## a shorted capacitor of polar (Pca21) Hf0.5Zr0.5O2 (001) between Mo(110) electrodes, 8 cation planes thick, ordered alloy, bcc Mo strained to fit the film, abrupt single-domain model, polarization counted from cubic fluorite, with Al in place of the metal of the electrode's first plane at its top interface, polarized away from the top interface
TASK on r²SCAN+rVV10 geometries results
remark: the same calculation in HSE06 missed its lab check; an electrode reconstructed
n-type Schottky barrier with polarisation pointing away from the interface: 1.59 eV
Schottky barrier for electrons Φ$_{Bn}$ (P toward the contact): 1.78 eV
depth of the valence-band maximum below the electrode Fermi level (P away from the interface): 3.74 eV
Φ$_{p}$ (P pointing toward the interface): 3.55 eV

## the reaction N2H4* → 2 NH2* on Mo(110) precovered with 12.5 CO per nm², 1.12 nm² cell
harmonic transition-state theory on r²SCAN+rVV10//rev-vdW-DF2 results
remark: the same calculation in rev-vdW-DF2 missed its lab check on clean surfaces' barriers
log10 k$_{f}$(200 °C) in s⁻¹: -2.2
log10 k$_{f}$(300 °C) in s⁻¹: 0.6
log10 k$_{f}$(400 °C) in s⁻¹: 2.5
log₁₀(k_−1/s⁻¹), reverse step, per site with θ = 1 for each reacting adsorbate, T = 300 °C: -16.1

## amorphous In-Ga-Zn-O (In:Ga:Zn = 1:1:2), H atom (neighbours Zn at 1.66 Å (which has 3 O), Zn at 1.78 Å (3 O); nearest O at 2.54 and 2.60 Å) at an O vacancy holding one H (charge -1; as H on metal; the missing O was bonded to 2 Ga and 1 Zn; nearest metals Ga at 1.5 Å, Ga at 1.7 Å, Zn at 2.1 Å, Zn at 3.2 Å and Zn at 3.4 Å)
DFT-r2SCAN results
remark: such values missed their lab check, which had only other elements; a learned potential made the glass; metals trap two of the electrons, and in HSE06 such forms are almost never as stable as charge +1; the sign means little, as η is near 1
nuclear quadrupole coupling constant C_Q of ²H: 0.037 MHz
quadrupole asymmetry parameter η: 0.91

## diamond cubic silicon, substitutional Mn (Mn$_{Si}$), defect conc. 1E20/cm3, q = +1, 2 unpaired e⁻, excl. free-carrier scattering
PBEsol (partly with r²SCAN force constants) + T-matrix and Boltzmann transport results
remark: the same calculation in r2SCAN missed its lab check on dopants that give free carriers; leaves out scattering by the defect's spin or reorientation; from a small supercell, whose images affect the defect strongly; sensitive to a small gap between the defect's levels
average defect scattering rate of 1 THz phonons from the force-constant difference alone: 0.34 ns⁻¹
average defect scattering rate of 1.5 THz phonons from the force-constant difference alone: 1.9 ns⁻¹
average defect scattering rate of 2 THz phonons from the force-constant difference alone: 7.4 ns⁻¹
average defect scattering rate of 3 THz phonons from the force-constant difference alone: 180 ns⁻¹
average defect scattering rate of 4 THz phonons from the force-constant difference alone: 110 ns⁻¹
average defect scattering rate of 6 THz phonons from the force-constant difference alone: 100 ns⁻¹

## 3C-silicon carbide, substitutional Ca impurity at the C site (Ca$_{C}$), charge state +2, Ca relaxed off-center
HSE06 (partly with r²SCAN force constants) + T-matrix results
remark: not checked against measurements; the defect's scattering is probably a little low; a charged defect's resonance can depend on the cell's size; from a small supercell, whose images affect the defect strongly
lowest resonance frequency in phonon scattering from the phase shifts, including broad resonances: 3.7 THz

## gas-phase reaction Si(CH$_{3}$)$_{3}$(N(CH$_{3}$)$_{2}$) + CH$_{3}$CH$_{2}$OH → Si(CH$_{3}$)$_{3}$(OCH$_{2}$CH$_{3}$) + HN(CH$_{3}$)$_{2}$
transition-state theory with Eckart tunneling on ωB97M-V//ωB97X-D3(BJ) results
remark: this method missed its lab check on rates
high-pressure-limit log₁₀(reaction efficiency per collision) at 100 °C: -17.1
high-pressure-limit log₁₀(reaction efficiency per collision) at 200 °C: -14.9
high-pressure-limit log₁₀(reaction efficiency per collision) at 300 °C: -13.4
high-pressure-limit log₁₀(reaction efficiency per collision) at 400 °C: -12.4

## RuAl (Pm-3m), Re migration by the vacancy mechanism, starting from Re on Ru's site and a vacancy of Ru, whose lowest pair has Re moved to Al's site
DFT-r2SCAN results
remark: this method missed its lab check; an upper bound
activation energy of diffusion at a fixed vacancy concentration: 2.07 eV

## cadmium telluride (CdTe) (F-43m), N_Te at the Cd core of the 30° Shockley partial dislocation, Burgers vector 1/6⟨112⟩, line along ⟨110⟩, glide plane (111), core structure: glide set, unreconstructed, one defect per 18.5 Å of line
HSE06 on r²SCAN geometries results
remark: the same calculation in r2SCAN missed its lab check in Si; includes the potential of a charged line, which depends on the cell
E$_{b}$ to the dislocation (q = -1, E$_{b}$ > 0 attractive): 0.73 eV